First-principles data

α-quartz silicon dioxide, boron-phosphorus pair (B(Si)–P(Si)), charge +1, C1 symmetry by r2SCAN meta-GGA → ⟨d(P–O)⟩ over 4 O neighbors of the defect P 1.534 Å, ⟨d(B–O)⟩ over 3 O neighbors of the defect B 1.440 Å, total spin magnetic moment 1 μ_B